Within r²SCAN, CuScZr2 in Immm, no. 71 is found to have a theoretical VBM–CBM gap of 0.00 eV.
Within r²SCAN+rVV10, příbramite (copper antimony diselenide) in Pnma, no. 62 is found to have a DOS-weighted average of E − E_VBM over occupied Se 4p states of -3.57 eV.
Within r²SCAN+U+rVV10, Br2IMn in Cm, no. 8 is found to have a minimum manganese–bromine bond distance d_min of 2.53 Å and a minimum manganese–iodine bond distance d_min of 2.79 Å.
Within r²SCAN, zirconium monoboride in Pnma, no. 62 is found to have a B quadrupolar coupling magnitude of 0.328 MHz and a highest pure quadrupole resonance frequency of boron of 0.168 MHz.
Within r²SCAN+rVV10, C8H12FNO4S in P-1, no. 2 is found to have an effective mass of holes at 4° to the a-axis of 3.3 mₑ and a valence-band hole effective mass at an angle of 6° to the reciprocal axis c* of 10 mₑ.
Within r²SCAN+rVV10, Cl4NaTlZn in P2_1/m, no. 11 is found to have a theoretical VBM–CBM gap of 4.57 eV.
Within HSE06, Cs3Mo2O6F3 in P63/mmc is found to have a theoretical E_g^dir of 5.70 eV and a theoretical E_gap with SO coupling of 5.69 eV.
Ag2MgS4Si in I-4, no. 82 was studied in r²SCAN, where its modulus of elasticity in shear equals 16.8 GPa, its Young's modulus of elasticity equals 46.4 GPa, its negative ratio of transverse to axial strain equals 0.38, its mass per unit volume equals 3.80 g cm⁻³, its bulk modulus equals 62.8 GPa and its universal elastic anisotropy (A_U) equals 0.51.
Within r²SCAN, Ga4GeRh5 in P4/mmm, no. 123 is found to have a plasma energy ħω_p of 4.44 eV, a root-mean-square Fermi velocity of 5.40 ×10⁵ m/s, a product of electrical resistivity ρ and carrier mean free path λ of 14.9 ×10⁻¹⁶ Ω m², a minimum plasma energy ħω_p of 4.24 eV, a largest principal plasma frequency of 4.82 eV and a ρ × λ (best axis) of 11.6 ×10⁻¹⁶ Ω m².
ordered In0.5Ga0.5F2 in C2/c, no. 15 was studied in r²SCAN, where its mean atoms-in-molecules (AIM) basin volume for In equals 30.1 Å³, its mean atoms-in-molecules (AIM) basin volume for Ga equals 6.6 Å³ and its mean atoms-in-molecules (AIM) basin volume for F equals 14.2 Å³.
Within r²SCAN+rVV10, Bi2InZr in P4/mmm, no. 123 is found to have a theoretical VBM–CBM gap of 0.00 eV.
I4N2Rb5 in P2/m, no. 10 was studied in r²SCAN+rVV10, where its principal EFG component V_zz at the N site equals 9.80 ×10²¹ V/m², its asymmetry parameter η of the N EFG tensor equals 0.01, its N quadrupolar coupling magnitude equals 4.84 MHz and its highest pure quadrupole resonance frequency of nitrogen equals 3.64 MHz.
Mg2Au9 in C2/m was studied in r²SCAN, where its interband ε_2 at 3 eV equals 8.4 and its interband ε_2 at 5 eV equals 4.4.
Within r²SCAN, Al4Ti4Zn in I4/mmm, no. 139 is found to have a heat of formation of -0.36 eV atom⁻¹.
Within r²SCAN+rVV10, Ca2ScZrSb4 in P2/m is found to have a λ at the reflectance dip of 460 nm and a R at the reflectance dip of 29 %.
Within r²SCAN, GaIn2Y6 in P-62m, no. 189 is found to have an indium site moment of -0.08 μB and a gallium site moment of -0.09 μB.
Within r²SCAN, C3N3OTl in C2/c, no. 15 is found to have an average Tl Bader charge of 0.83 e, an average C Bader charge of 0.87 e, an average O Bader charge of -0.59 e and an average N Bader charge of -0.95 e.
Al2BrClTe2 in Cm, no. 8 was studied in r²SCAN+rVV10, where its incompressibility equals 14 GPa.
Cu2Se2Sr in Pnma, no. 62 was studied in HSE06, where its theoretical E_g^dir equals 1.51 eV and its theoretical E_gap with SO coupling equals 1.50 eV.
Within r²SCAN, AuNScTi2 in P4/mmm, no. 123 is found to have a mean atoms-in-molecules (AIM) basin volume for Sc of 9.9 Å³, a mean atoms-in-molecules (AIM) basin volume for Ti of 10.6 Å³, a mean atoms-in-molecules (AIM) basin volume for Au of 30.9 Å³ and a mean atoms-in-molecules (AIM) basin volume for N of 12.1 Å³.
In2Ga7 in P-31m was studied in r²SCAN (remark: metallic, and in good metals electrons carry most of the heat), where its ratio of bulk to shear moduli (K/G) equals 3.90, its speed of longitudinal sound waves equals 3.29 km s⁻¹, its S-wave velocity V_S equals 1.44 km s⁻¹, its mean sound velocity v_m equals 1.62 km s⁻¹, its θ_Debye equals 177 K and its κ_L,min equals 0.46 W m⁻¹ K⁻¹.
Within r²SCAN+U, B4DyFe3O12 in P3_121, no. 152 is found to have a modulus of elasticity in shear of 69.8 GPa, a Young's modulus of elasticity of 184 GPa, a negative ratio of transverse to axial strain of 0.32, a mass per unit volume of 4.74 g cm⁻³, a bulk modulus of 161 GPa and a universal elastic anisotropy (A_U) of 0.76.
Within r²SCAN, NaLa(SeO3)2 in P21/c is found to have an incompressibility of 55 GPa.
n = 2 Ruddlesden–Popper Ba3Hf2S7 was studied in r²SCAN+rVV10, where its density of states effective mass for electrons equals 0.70 mₑ, its CB effective density of states at 300 K equals 1.5e+19 cm^-3, its ΔE to next CB equals 0.08 eV, its effective hole mass equals 1.1 mₑ, its DOS effective mass m*_DOS (holes) equals 1.9 mₑ and its valence band effective density of states N_v at 300 K equals 6.7e+19 cm^-3.
Within r²SCAN, Zr2V3Co in Amm2 is found to have a plasma energy ħω_p of 1.98 eV, a root-mean-square Fermi velocity of 1.66 ×10⁵ m/s, a product of electrical resistivity ρ and carrier mean free path λ of 22.2 ×10⁻¹⁶ Ω m², a minimum plasma energy ħω_p of 1.61 eV, a largest principal plasma frequency of 2.19 eV and a ρ × λ (best axis) of 18.5 ×10⁻¹⁶ Ω m².
Within r²SCAN+rVV10, SSbY3 in Pnma, no. 62 is found to have a principal EFG component V_zz at the Sb site of -11.3 ×10²¹ V/m², an asymmetry parameter η of the Sb EFG tensor of 0.74, a Sb quadrupolar coupling magnitude of 148 MHz, a highest pure quadrupole resonance frequency of antimony of 40.9 MHz, a principal EFG component V_zz at the S site of 1.80 ×10²¹ V/m² and an asymmetry parameter η of the S EFG tensor of 0.56.
Within r²SCAN, Ge3Pt4ScSr2 in P-4m2, no. 115 is found to have an average Sr Bader charge of 1.41 e, an average Sc Bader charge of 1.57 e, an average Pt Bader charge of -1.20 e and an average Ge Bader charge of 0.14 e.
Within r²SCAN, C3Ga3V4Y2 in C2/c, no. 15 is found to have a (ρλ)_max (worst transport axis) of 34.0 ×10⁻¹⁶ Ω m² and a current spin polarization of 2 %.
Within r²SCAN, ordered Mg0.625Zn0.375 in C2/m, no. 12 is found to have a heat of formation of -0.05 eV atom⁻¹.
Within r²SCAN, Cu2GaHf in P6_3/mmc, no. 194 is found to have a plasma energy ħω_p of 4.00 eV, a root-mean-square Fermi velocity of 4.91 ×10⁵ m/s, a product of electrical resistivity ρ and carrier mean free path λ of 16.0 ×10⁻¹⁶ Ω m², a minimum plasma energy ħω_p of 3.76 eV, a largest principal plasma frequency of 4.11 eV and a ρ × λ (best axis) of 14.6 ×10⁻¹⁶ Ω m².
Within r²SCAN, Fe3TaTi2 in P4/mmm, no. 123 is found to have a real part of the dielectric constant at a wavelength of 633 nm of 7.4 and an ε″(633 nm) of 29.
Au4CaMg2Y in P4/mmm, no. 123 was studied in r²SCAN, where its density of states at the Fermi level with spin-orbit coupling equals 0.46 per eV per atom.